DFT results

compound  case  method  remark  common logarithm of the reaction probability per surface collision from the gas phase at 300 °C, layer blocking not included
RuO4(a) → RuO3(a) + O(a) on the Ru(0001) surface with a preadsorbed hydrogen density of 7.9 atoms/nm²  in-plane cell area 1.02 nm²  harmonic transition-state theory on r2SCAN+rVV10//rev-vdW-DF2  the same calculation in rev-vdW-DF2 missed its lab check on clean surfaces' barriers; no saddle, as the path falls straight to the products; may be too fast, as any rise to the separated fragments isn't counted  0.0
decomposition of NH3* to NH2* + H* over Mo(110) in the presence of coadsorbed cyclopentadienyl (Cp) at 1.7 nm⁻²  in-plane cell area 1.75 nm²  harmonic transition-state theory on optB88-vdW//rev-vdW-DF2  the same calculation in rev-vdW-DF2 missed its lab check on clean surfaces' barriers; any barrier to entering the layer is left out  -1.3